Simulation summary

revPBE+D3(BJ) run on MgZn4CdO6 (#5) (remark: doubtful: it includes the strain energy of another functional's geometry) finished: formation enthalpy = -1.47 eV per atom
PET-OMat-S (machine-learned potential) run on Mn2InB2 (#65) finished: formation enthalpy = -0.19 eV per atom
r2SCAN run on Rh2Sn (#62) (remark: doubtful: it includes the strain energy of another functional's geometry) finished: formation enthalpy = -0.37 eV per atom
LDA run on Cd2AsI (#156) finished: formation enthalpy = -0.31 eV per atom
SevenNet-l3i5 (machine-learned potential) run on LuAlO3 (LuAP) (#140) finished: formation enthalpy = -3.27 eV per atom
PBEsol+D3(BJ) run on InGaSeTe (#156) (remark: doubtful: it includes the strain energy of another functional's geometry) finished: formation enthalpy = -0.31 eV per atom
r2SCAN+D3(BJ) run on HfSnS2Se2 (#10) finished: formation enthalpy = -1.08 eV per atom
PBE+D2 run on SnGe2O6 (#5) (remark: doubtful: it includes the strain energy of another functional's geometry) finished: formation enthalpy = -1.50 eV per atom
LDA run on Nb6PtAu (#200) finished: formation enthalpy = -0.29 eV per atom
PBE run on TiVGeSi3 (#21) (remark: doubtful: it includes the strain energy of another functional's geometry) finished: formation enthalpy = -0.42 eV per atom
r2SCAN run on In2GaSe3 (#1) (remark: doubtful: it includes the strain energy of another functional's geometry) finished: formation enthalpy = -0.67 eV per atom
PET-OMat-S (machine-learned potential) run on Mn2SiGe (#4) finished: formation enthalpy = -0.28 eV per atom
PBE run on TaMoN (#129) finished: formation enthalpy = -0.77 eV per atom
r2SCAN run on YTaC2 (#166) finished: formation enthalpy = -0.70 eV per atom
PBE run on eta-AuSn4 (#68) finished: formation enthalpy = -0.08 eV per atom; vs measured: AuSn4 (η, PtSn4 type, Aea2): formation enthalpy -39.5 kJ/mol
r2SCAN run on Li4TaNb3O12 (#146) finished: formation enthalpy = -2.89 eV per atom
r2SCAN+rVV10 run on 6R-PbI2 (R-3m), sheet, 1 layer finished: formation enthalpy = -0.95 eV per atom
PBE run on Ga4Al3InP8 (#6) (remark: doubtful: it includes the strain energy of another functional's geometry) finished: formation enthalpy = -0.47 eV per atom
LDA run on In3Ga2P5 (I-4m2) finished: formation enthalpy = -0.28 eV per atom
PBEsol run on Ga2Cu (#225) finished: formation enthalpy = -0.12 eV per atom
PBE run on In6AlP2As5 (#8) (remark: doubtful: it includes the strain energy of another functional's geometry) finished: formation enthalpy = -0.27 eV per atom
PBEsol run on Co3Ag (#59) finished: formation enthalpy = 0.33 eV per atom
PBE run on GeHfSiN4 (#11) (remark: doubtful: it includes the strain energy of another functional's geometry) finished: formation enthalpy = -0.79 eV per atom
PBEsol run on MgZnTe2 (P3m1) finished: formation enthalpy = -0.59 eV per atom
PET-MAD-S 1.6 (machine-learned potential) run on WMoC (#30) finished: formation enthalpy = -0.10 eV per atom
rSCAN run on CuInSnO4 (Imma) (remark: doubtful: it includes the strain energy of another functional's geometry) finished: formation enthalpy = -1.38 eV per atom
MACE-MPA-0 (machine-learned potential) run on GdO (gadolinium monoxide) (#216) (remark: not the ground state) finished: formation enthalpy = -2.83 eV per atom
PBE run on BaPbZr2O6 (#123) (remark: doubtful: it includes the strain energy of another functional's geometry) finished: formation enthalpy = -2.97 eV per atom
SevenNet-0 (machine-learned potential) run on HfZr3Al12 (#38) finished: formation enthalpy = -0.47 eV per atom
PBEsol run on Ni3Al5 (C2/m) finished: formation enthalpy = -0.33 eV per atom
PET-MAD-S 1.6 (machine-learned potential) run on TiNbSi4 (#51) finished: formation enthalpy = -0.51 eV per atom
PBE run on TaWMoP3 (Amm2) (remark: doubtful: it includes the strain energy of another functional's geometry) finished: formation enthalpy = -0.65 eV per atom